Simulation summary

AlN, As incorporated on the N sublattice, q = +1, spin 1/2, defects at 1×10²⁶ m⁻³, phonon-electron scattering omitted, mean over crystal directions by PBEsol (partly with r2SCAN force constants) + T-matrix and Boltzmann transport (remark: the same calculation in r2SCAN missed its lab check on dopants that give free carriers; the defect's scattering is probably a little low; leaves out scattering by the defect's spin or reorientation; from a small supercell, whose images affect the defect strongly; sensitive to a small gap between the defect's levels) => lattice thermal conductivity at 300 K with a boundary scattering length of 20 nm 23.5 W/m·K, lattice thermal conductivity at 300 K with a boundary scattering length of 100 nm 41.2 W/m·K, lattice thermal conductivity at 300 K with a boundary scattering length of 1000 nm 56.8 W/m·K